Computed values

Formula	Symmetry	System	Method	Computed energy gap between occupied and unoccupied states [eV]
In3Ga3P2As4	P1	neutral In-on-As antisite (site 1 of 4), 24-atom cell	LDA	0.000